Pm3̄m PrMg(110) deposited on Ia3̄ Dy₂O₃(110) by r2SCAN+rVV10 → shortest interatomic distance across the interface 2.33 Å, interface dipole potential 1.95 eV
Fm3̄m Al(100) deposited on P4/mmm K₂PtCl₄(111) by r2SCAN+rVV10 → shortest interatomic distance across the interface 2.29 Å, interface dipole potential 0.348 eV